Calculated properties

GW (G0W0 from r2SCAN) run on AlGaNiO₄ (Imma), point defect Vac_O⁰ (next to 1 Al, 1 Ga and 2 Ni), periodic cell with 28 atoms (remark: not the ground state) finished: calculated width of the largest electronic gap close to E_F = 2.875 eV, calculated energy gap between occupied and unoccupied states = 2.875 eV
DSH run on Cd₂Mg₂SeTe₃ (C2) finished: calculated width of the largest electronic gap close to E_F = 2.457 eV, calculated energy gap between occupied and unoccupied states = 2.457 eV
r²SCAN run on B-Ta₂O₅, point defect Mo_Ta, 25% Mo substitution finished: calculated width of the largest electronic gap close to E_F = 1.938 eV, calculated energy gap between occupied and unoccupied states = 0.617 eV; vs experiment: undoped Ta2O5 (phase not stated): band gap 4.0 eV (approximate)
HSE06 run on Ga₄GeSiO₁₀ (P1̄) finished: calculated width of the largest electronic gap close to E_F = 4.854 eV, calculated energy gap between occupied and unoccupied states = 4.854 eV
GW (G0W0 from r2SCAN) run on Cd₂Mg₂STe₃ (C2), point defect As_Te (site 2 of 2), on 1 of 12 sublattice sites finished: calculated width of the largest electronic gap close to E_F = 1.251 eV, calculated energy gap between occupied and unoccupied states = 0.807 eV
HSE06 run on Cd₃PbSe₃Te (Pmm2), point defect I_Te, on 1 of 4 sublattice sites finished: calculated width of the largest electronic gap close to E_F = 1.887 eV, calculated energy gap between occupied and unoccupied states = 0.000 eV
r²SCAN run on LaAuS2 (Pmma), neutral Au vacancy, 32-atom cell finished: calculated width of the largest electronic gap close to E_F = 0.652 eV, calculated energy gap between occupied and unoccupied states = 0.000 eV
HSE06 run on AlIn₇Sb₈ (P1), point defect Mg_In (site 7 of 7), on 1 of 14 sublattice sites finished: calculated width of the largest electronic gap close to E_F = 0.564 eV, calculated energy gap between occupied and unoccupied states = 0.000 eV